Computed values

When Sn₂SeSO₁₀ (space group C2) (pressurized to 4.5 GPa) is calculated with PBEsol, the volume is 12.9 Å^3/atom.
We ran r²SCAN-L on C5H10F6N2O4Se2 (space group P21/c) (remark: doubtful: it includes the strain energy of another functional's geometry) and found that its formation energy per atom is -0.55 eV atom⁻¹.
We ran LDA on SrCF (space group C2/m) and found that its formation energy per atom is -2.04 eV atom⁻¹.
When MnTl12 (space group Im-3) is calculated with r²SCAN, the density is 11.03 g/cm^3, the average nearest-neighbor distance ⟨d_NN⟩ is 3.276 Å, the length of lattice vector a is 9.106 Å and the avg. NN distance at the Tl site (11 neighbors) is 3.405 Å.